Calculated properties

LiCa₃FeO₆ [R3̄c]; r2SCAN+U shifted to the HSE06 gap; lowest photon energy with direct absorption coefficient α_dir ≥ 1 μm⁻¹: 2.93 eV; calculated absorption onset relative to the band gap: 0.15 eV; lowest photon energy with direct absorption coefficient α_dir ≥ 10 μm⁻¹: 3.15 eV; direct-transition absorption coefficient α(589 nm): 0.00 per μm; ideal solar cell efficiency for a 0.5 μm thick absorber with direct absorption only: 5.2 %
La₂Mn₂Ge₂N [C2/m]; DFT (r2SCAN); G-modulus: 52.8 GPa; Young's modulus (Y): 130 GPa; Poisson's ratio ν: 0.23; mass density: 6.62 g/cm3; K: 80.2 GPa; A^U: 0.51
NbPt₅Zn [P4/mmm]; DFT (r2SCAN); bare conduction-electron plasma energy Ep: 3.93 eV; lowest of the three principal unscreened plasma energies: 2.58 eV; opaque-surface solar absorptance α_sol: 41 %; luminous transmittance T_lum for a 10 nm thin film: 9 %; hyperbolic window width: 0.16 eV; average interband ε₂ between 800 and 2500 nm: 21
La₂AuGa₁₀ [I4/mmm]; DFT (r2SCAN); bulk modulus B: 79 GPa